DFT results

* surface reaction CH3NC(CH3)NCH2O* + O* ⟶ CH3NC(CH3)NCHO* + OH* on the Cu(111) slab: rev-vdW-DF2 (remark: this method missed its lab check) E_act vs. separately adsorbed reactants 0.82 eV
* H_i near the a-SiO2/a-InGaZnO4 interface, on the a-InGaZnO4 side, 0.9 Å from interface 1, bonds: 1 O at charge +1, 2 Ga at charge -1: HSE06 hybrid DFT (remark: one site in one model; a metastable level; the glass itself may hold the carrier; this method missed its lab check; includes rebonding) energy of the vertical 0 → -1 charge transition level measured from the valence band edge of amorphous InGaZnO4 3.48 eV, relaxation energy after the vertical transition from charge 0 to -1 1.80 eV, energy of the vertical -1 → 0 charge transition level measured from the valence band edge of amorphous InGaZnO4 0.14 eV, relaxation energy after the vertical transition from charge -1 to 0 1.54 eV, offset ΔQ of the potential energy minima in the configuration coordinate diagram, 0/-1 10.0 amu^½ Å
* AlMe3 adsorbed on W(110), with half a layer of O in threefold hollows (2×1), coverage 0.88 per nm², reacted: split into AlC2H6 (on O) and CH3 (on W), 1 Al-C bond opened: vdW-DF2 (remark: not checked against measurements; counts from the monomer, though the vapour can be largely dimers; other products may be lower) adsorption energy with surface reaction, referenced to the gas-phase molecule (exothermic negative) -1.59 eV
* reaction Co(CH2CHCH2)(CO)3(g) + AlH(CH3)2(g) → CoAl(s) + 5/2 C2H2(g) + 3 CO(g) + 7/2 H2(g): rev-vdW-DF2 (remark: this method missed its lab check, putting depositions too far uphill) electronic energy change of the reaction, ΔE 7.46 eV, Gibbs free energy change at 200 °C for gaseous reactants and products each at 1 bar 2.38 eV, Gibbs free energy change at 300 °C for gaseous reactants and products each at 1 bar 1.50 eV, Gibbs free energy change at 400 °C for gaseous reactants and products each at 1 bar 0.61 eV
* free-standing slab model of the anatase (I41/amd) TiO2 (112) surface containing 4 cation layers, no adsorbates: one-shot HSE06 on r2SCAN+rVV10 orbitals and geometries (remark: not checked against measurements; one-shot gaps come out too wide in this compound; the k-mesh can miss a band edge) E_vac − E_CBM(bulk) averaged over both faces 4.80 eV
* the gas-phase reaction AlEt3(NCMe) → AlEt3 + MeCN, NCMe: acetonitrile: a collision-limit estimate on ωB97M-V//PBE0-D3(BJ) (remark: not checked against measurements) upper-bound log10 k(p→∞) at 200 °C, with k in s⁻¹ 9.4, upper-bound log10 k(p→∞) at 300 °C, with k in s⁻¹ 10.8, upper-bound log10 k(p→∞) at 400 °C, with k in s⁻¹ 11.8
* Cu2O (Pn-3m), interstitial In, in the lowest form on its migration path: HSE06 hybrid DFT (remark: a rival form or path lies close; not checked against measurements) relaxation volume ΔV_rel of the +1 charge state, Fermi energy at the valence band edge 25.8 Å³, relaxation volume ΔV_rel of the +1 charge state, Fermi energy at the conduction band edge 29.6 Å³
* a-SiO2 with an OH site density of 4.1 sites/nm², reaction O-H* + RuCp2 → O-Ru(C5H5)* + CpH (RuCp2 = bis(cyclopentadienyl)ruthenium) at a full inhibitor layer of bis(dimethylamino)dimethylsilane (bound by SiMe2(NMe2)2 + H* → SiC4H12N* + C2H7N; 2.1 per nm²), less one molecule per cell,, supercell area 1.45 nm², p_gas = 10 Pa: transition-state theory on r2SCAN+rVV10 (remark: not checked against measurements; one patch of a glass that a learned potential made; the reference layer relaxed to a lower form; the slab has a lower form; with estimated vibrations) activation energy of the reaction from the adsorbed state, from the local Arrhenius slope at 250 °C 2.27 eV, log10 of the prefactor of the reaction from the adsorbed state in s⁻¹ at 250 °C 11.6, log10 of the rate constant from the adsorbed state in s⁻¹ at 250 °C -10.3, log10(k_rev/s⁻¹) at 250 °C 5.0, k_B T² d ln k_des/dT for the gaseous product at 250 °C 1.15 eV, log10 of the pre-exponential factor for product desorption in s⁻¹ at 250 °C 18.0
* orthorhombic hafnium oxide (HfO2) (#29), vacancy-F pair (VO–FO), lowest-energy configuration for each charge state: r2SCAN meta-GGA (remark: not checked against measurements) relaxation volume ΔV_rel of the +1 charge state, Fermi energy at the valence band edge -1.7 Å³, relaxation volume ΔV_rel of the +1 charge state, Fermi energy at the conduction band edge 0.1 Å³, linear strain dependence of the formation energy under in-plane biaxial tension on (001), defect charge +1, Fermi level pinned at the valence band edge 10 meV/%, strain derivative of the defect formation energy under uniaxial tension along [100], charge state +1, Fermi level at the VBM -11 meV/%
* polar orthorhombic ZrO2 (space group 29) with cation-site Sr at 3.12% and compensating O vacancies on 1.56% of the O sublattice, (111)-oriented film at +3% biaxial strain, single Zr31SrO63 special quasirandom structure, lowest unconstrained polarization-switching path found for 32 formula units: r2SCAN+rVV10 V_TS per cation 35.03 Å³, theoretical band gap (at the transition state) 4.14 eV
* orthorhombic dinickel silicide (Ni2Si) (#62), 0.2 at% Ni above stoichiometry: r2SCAN + transition-state theory with r2SCAN vibrations (remark: this method missed its lab check on diffusion in compounds; a lower path may exist) Arrhenius activation energy of the a-axis net-transport diffusion coefficient (not the tracer one) of Si at 300 °C 2.57 eV, log10 of the mass-transport (non-tracer) diffusion coefficient of Si along the a axis in cm²/s at 100 °C -37.0, log10 of the mass-transport (non-tracer) diffusion coefficient of Si along the a axis in cm²/s at 300 °C -25.0, log10 of the mass-transport (non-tracer) diffusion coefficient of Si along the a axis in cm²/s at 400 °C -21.6, pre-exponential term D_0 of Si diffusion along [100] (net transport, not tracer) 0.004 cm²/s, ΔV* for Si diffusion ∥ a (net transport, not tracer) 1.13 atomic volumes
* a-InGaZnO4 at a low density of 4.75 g/cm³, In atom (neighbours O at 2.04, 2.13, 2.18, 2.29 and 2.34 Å; H at 1.97 Å; nearest metal Ga at 3.04 Å; 1.97 Å from the defect) at an O vacancy holding one H (charge 0; as H on metal; the missing O was bonded to 2 In and 1 Zn; nearest metals Zn at 1.7 Å, In at 2.3 Å, In at 2.4 Å, Ga at 3.2 Å and Ga at 3.7 Å): r2SCAN meta-GGA (remark: a learned potential made the glass; this form is never the stable one in HSE06) local s spin magnetization inside the PAW sphere 0.010 electrons, p-orbital spin population in the atom's PAW sphere 0.011 electrons, n_d↑ − n_d↓ in the atom's PAW sphere 0.006 electrons
* platinum (111) surface with adsorbed SiH, A = 1.29 nm²: rev-vdW-DF2 (remark: the surface itself rearranges; at best metastable in rev-vdW-DF2; may be far too high, as forms that rebuild the surface were set aside) φ (coverage 9.3 nm⁻²) 4.39 eV, mean Bader charge per adsorbate at 9.3 per nm² 1.19 e, φ (coverage 10.1 nm⁻²) 4.35 eV, mean Bader charge per adsorbate at 10.1 per nm² 1.19 e
* amorphous MoO3 with 4.1 OH per nm² (a model of molybdenum's native oxide), reaction aniline → C6H7N(H)* (in which the surface's O-H bond parts, with what it took from the surface in brackets), 1.46 nm² cell, gas at 10 Pa: transition-state theory on HSE06-D3(BJ)//r2SCAN+rVV10 (remark: r2SCAN+rVV10 missed its lab check on sticking probabilities; an electron probably moves on adsorption; no saddle was found; one patch of a glass that a learned potential made; the adsorbed molecule is an ion) log10 of the site-normalized forward reaction rate in s⁻¹ at 250 °C, treating the reaction as irreversible 4.4
* otherwise clean GaAs(001)-β2(2×4) surface, reaction CH3* + H* → CH4(g) (recombinative desorption) at a threefold atom at the trench's edge and the dimer atom that it bears (Ga-CH3 and As-H), surface supercell of 2.55 nm²: transition-state theory on HSE06-D3(BJ)//r2SCAN+rVV10 (remark: r2SCAN+rVV10 missed its lab check on barriers; a higher saddle may lie on the way; the surface rearranged as it relaxed) log₁₀ of the first-order rate constant for barrier crossing at 400 °C, in s⁻¹ -0.1, log₁₀ of the first-order rate constant for barrier crossing at 550 °C, in s⁻¹ 2.4, log₁₀ of the first-order rate constant for barrier crossing at 700 °C, in s⁻¹ 4.1
* a-Al2O3 with an OH site density of 7.2 sites/nm², reaction [C2H5O]* + Ru(tmm)(CO)3 → [C2H5O]Ru(tmm)(CO)2* + CO (Ru(tmm)(CO)3 = tricarbonyl(trimethylenemethane)ruthenium) at a full inhibitor layer of ethanol (bound by EtOH + OH* → C2H5O* + H2O; 5.4 per nm²), supercell area of 1.11 nm²: r2SCAN+rVV10 (remark: one patch of a glass that a learned potential made; the slab has a lower form) Bader net atomic charge of the reacting O at the saddle point -1.39 e, Bader net atomic charge of the reacting Ru at the saddle point 0.81 e, Bader net atomic charge of the reacting C at the saddle point 1.18 e
* Pt_i in amorphous Pd78Cu6Si16, optimized from starting points in the largest free-volume pockets, avg. over sites: RPBE on r2SCAN geometries (remark: the same calculation in r2SCAN missed its lab check; a learned potential made the glass; other atoms move most in some hops; single hops understate the barrier to diffusion) minimum single-hop barrier 0.71 eV
* bare Mo(110), reaction MoOCl4 → MoOCl3* + Cl* at a full inhibitor layer of acetic acid (bound by AcOH → C2H3O* + O* + ½ H2; 3.9 per nm²), 1.54 nm² cell, gas at 10 Pa: transition-state theory on rev-vdW-DF2//r2SCAN+rVV10 (remark: not checked against measurements; from a constrained structure, not a true saddle; with estimated vibrations) log10 of the rate constant from the adsorbed state in s⁻¹ at 400 °C 12.8, log10 of the reaction probability per surface collision at 400 °C 0.0
* reactant complex for gas-phase abstraction from InF3 by CH3 to give InF2 and CH3F, doublet state: ωB97M-V//ωB97X-D3(BJ) (remark: not checked against measurements) ΔH(298 K) relative to separated reactants -51.1 kJ mol⁻¹
* the gas-phase reaction WOF4 + NH3 → WOF3(NH2) + HF: transition-state theory on ωB97M-V//PBE0-D3(BJ) (remark: not checked against measurements; the barrier from the reactants' complex may be much higher) log10 k_eff (s⁻¹) per molecule at 100 Pa co-reactant pressure and 200 °C -6.0, log10 k_eff (s⁻¹) per molecule at 100 Pa co-reactant pressure and 300 °C -4.4, log10 k_eff (s⁻¹) per molecule at 100 Pa co-reactant pressure and 400 °C -3.3
* gas-phase dissociative ionization e⁻ + Cu(PMe3) → Cu⁺ + PMe3 + 2 e⁻: r2SCAN-D4//ωB97X-D3(BJ) (remark: not checked against measurements) reaction threshold energy from thermochemistry at 0 K 9.45 eV
* amorphous gallium zinc oxide with an atomic Ga:Zn ratio of 2:1, Zn atom (bonded to 4 O; 3.58 Å from the defect) at an O vacancy (charge 0; the missing O was bonded to 2 Ga and 2 Zn; nearest metals Ga at 1.4 Å, Ga at 1.6 Å, Zn at 2.1 Å, Zn at 2.6 Å and Ga at 3.4 Å): HSE06 on r2SCAN geometries (remark: such values missed their lab check; a learned potential made the glass) C_Q (e²qQ/h) of ⁶⁷Zn 29.9 MHz
* (111) slab in vacuum with 5 cation layers cleaved from bulk cubic ZrO2 (space group P-43m), 4 H2O adsorbed on each surface per 45 Å² cell: r2SCAN on r2SCAN+rVV10 geometries (remark: not checked against measurements; the film left that phase as it relaxed, and what it became depends on the search) surface excess energy per unit area relative to the parent crystal and gaseous H2O at 0 K, averaged over both sides -0.412 J/m2, formation energy relative to monoclinic P21/c bulk and gas-phase H2O at 0 K -3.7 meV per cation
* bare Ru(0001), reaction Ru(tmm)(CO)3 → C7H5O3Ru* + H* (by C-H scission; Ru(tmm)(CO)3 = tricarbonyl(trimethylenemethane)ruthenium) at a full inhibitor layer of 1-hexyne (bound by BuCCH → C6H9* + ½ H2; 6.3 per nm²), less one molecule per cell,, 1.57 nm² cell, gas at 10 Pa: transition-state theory on rev-vdW-DF2//r2SCAN+rVV10 (remark: not checked against measurements; with estimated vibrations) activation energy of the reaction from the adsorbed state, from the local Arrhenius slope at 250 °C 2.72 eV, log10 of the rate constant from the adsorbed state in s⁻¹ at 250 °C -13.8, log10(k_rev/s⁻¹) at 250 °C 10.6, log10 of the reaction probability per surface collision at 250 °C -28.9
* pristine TiN(100), Si atom (bonded to 3 H and Si) of intact adsorbed Si2H6, adsorbed at an areal density of 0.86/nm²: r2SCAN ΔSCF on r2SCAN+rVV10 geometries (remark: not checked against measurements) chemical shift of the silicon 2p3/2 binding energy relative to Si with 3 H and one Si as neighbours in Si2H6 vapour after adding the work function of the surface without adsorbate -2.71 eV, initial-state (IS) contribution to the Si 2p3/2 core-electron binding energy (CEBE) shift from Si coordinated by 3 H and one Si in gaseous Si2H6, corrected by adding the adsorbate-free substrate's work function -0.30 eV, screening contribution to the Si 2p3/2 binding energy shift with respect to Si bound to 3 H and Si in gaseous Si2H6 (adsorbate-free surface work function added) -2.41 eV
* intermediate in the aqueous oxidation of the Si-Si bond of Si(OH)2F-SiH3 (a cluster model of silicon) by H2O2, 3 further explicit waters, etchant at 1 mol/L, multistep oxidation; at this point: adduct: B3LYP-D4/C-PCM Si-Si bond distance (bond to the leaving group) 2.350 angstrom
* cubic calcium fluoride (CaF2) (#225), H-O pair (H_i–O_F), lowest-energy configuration for each charge state: DD-r2SCAN (remark: the supercell may bias an open shell's anisotropy; not checked against measurements) (dE_f/dε_∥)_min over orientations, (001) biaxial strain, tension positive, q = +1, E_F = E_VBM -93 meV/%, upper bound over defect orientations of the formation energy change per unit tensile biaxial strain in the (001) plane, charge +1, Fermi level at VBM -18 meV/%, strain derivative of the defect formation energy for uniaxial stress along [110] (tensile strain positive), charge state +1, E_F at the VBM, minimum over defect orientations -61 meV/%, max. dE_f/dε over orientations (uniaxial stress ∥ [110], tensile ε > 0, q = +1, E_F = E_VBM) 18 meV/%
* the gas-phase dissociation P(iPr)Cl2⁺ → P(iPr)Cl⁺ + Cl: ωB97M-V//ωB97X-D3(BJ) (remark: not checked against measurements) reaction energy for dissociation at 0 K 2.50 eV
* gaseous SbCl2(NMe2)⁻, doublet, anion of: dichloro(dimethylamido)antimony: ωB97X-D3(BJ) ZPE 2.274 eV
* Br atom transfer from adsorbed AlHBr to the Al-terminated Al3Ti(110) surface, leaving AlH*: r2SCAN+rVV10//rev-vdW-DF2 (remark: the same calculation in rev-vdW-DF2 missed its lab check) E_a from the adsorbed reactant 0.29 eV
* gas-phase dissociative electron attachment e⁻ + 1,4-C6H4F2 → C6H3F2⁻ (SMILES Fc1[c]cc(F)cc1) + H, parent molecule: 1,4-difluorobenzene: PBE0-D3(BJ)//ωB97X-D3(BJ) (remark: not checked against measurements) reaction threshold energy from thermochemistry at 0 K 2.96 eV
* orthorhombic HfWSi (#62), at the r2SCAN equilibrium geometry, lattice constants ordered b < a < c: PBEsol + Boltzmann transport with a constant mean free path (remark: the same calculation in r2SCAN missed its lab check; a component's sign depends on the scattering that is assumed) ordinary low-field Hall coefficient R_H for B ∥ a at 295 K (negative for electrons) -1.04 ×10⁻¹⁰ m³/C, 295 K ordinary Hall coeff. (low field, B along b, − for electrons, + for holes) -4.37 ×10⁻¹⁰ m³/C, ordinary weak-field Hall coefficient at 295 K with the field along the c axis (negative for electron-like carriers) -1.49 ×10⁻¹⁰ m³/C, direction-averaged ordinary low-field Hall coefficient R_H at 295 K (negative for electrons) -2.30 ×10⁻¹⁰ m³/C